{"compound": "Hg2Ag2Te3O12", "space_group": "No. 14", "method": "r2SCAN meta-GGA", "effective electron mass at 8° to the a* axis [m_e]": 0.29, "me*[010] [m_e]": 0.38, "electron effective mass at 8° from the c axis [m_e]": 0.49}
{"compound": "Y2Zn12Al5", "space_group": "R-3m", "method": "r2SCAN meta-GGA", "L*": 87, "CIELAB red-green coordinate a*": -1, "b*": -1, "C* (CIELAB color)": 1}
{"compound": "ZnPdLu", "space_group": "No. 189", "method": "r2SCAN meta-GGA", "Lu 5d orbital occupancy per atom": 2.3, "mean energy of the filled lutetium 5d states measured from the Fermi level [eV]": -2.67, "Lu 4f orbital occupancy per atom": 14, "mean energy of the filled lutetium 4f states measured from the Fermi level [eV]": -5.17, "Pd 4d orbital occupancy per atom": 9.4, "mean energy of the filled palladium 4d states measured from the Fermi level [eV]": -3.68}
{"compound": "Sn2Pd4MgLi", "space_group": "No. 166", "method": "r2SCAN meta-GGA", "density of states at the Fermi level [per eV per atom]": 0.35}
{"compound": "Na3CeSn2Se6", "space_group": "C2/m", "method": "r2SCAN+rVV10", "computed band gap with SOC [eV]": 0.00}
{"compound": "CrNi2S4", "space_group": "No. 74", "method": "r2SCAN meta-GGA", "electric field gradient Vzz at Cr [×10²¹ V/m²]": 1.04, "Cr quadrupolar asymmetry parameter ηQ": 0.72, "absolute value of eQV_zz/h at the chromium nucleus [MHz]": 3.77, "maximum chromium nuclear quadrupole resonance (NQR) frequency [MHz]": 2.04}
{"compound": "UFrSe3", "space_group": "No. 221", "method": "r2SCAN+rVV10 shifted to the HSE06 gap", "static refractive index n(0)": 3.17, "high-frequency dielectric constant ε∞": 10.1, "real part of the complex refractive index at 589 nm": 2.40, "direct absorption onset at α = 1 μm⁻¹ [eV]": 1.09, "computed energy difference ΔE (absorption onset minus band gap) [eV]": 0.08, "direct absorption onset at α = 10 μm⁻¹ [eV]": 1.20}
{"compound": "MoTiAs", "space_group": "No. 189", "method": "r2SCAN meta-GGA", "Ti 3d projected DOS at the Fermi level (states/eV per Ti atom)": 0.39, "Mo 4d projected DOS at the Fermi level (states/eV per Mo atom)": 0.54, "As 4s projected DOS at the Fermi level (states/eV per As atom)": 0.009, "As 4p projected DOS at the Fermi level (states/eV per As atom)": 0.072}